Crystal & Symmetry & System & lab value & Method & Computed Eg [eV] \\
\hline
tetragonal Cd4S2TeSe & I-42m, No. 121 & - & - & PW91 & 0.66 \\
cubic GaAs(110) & - & 16.1 Å slab & bulk GaAs (zincblende, F-43m): band gap = 1.4 eV & HSE06@PBE & 1.48 \\
orthorhombic Ta2VC3(001) & Immm, No. 71 & 9.2 Å slab & - & GGA-PBE & 0.00 \\
rhombohedral NiHfO3 & R-3, No. 148 & - & - & r²SCAN & 2.80 \\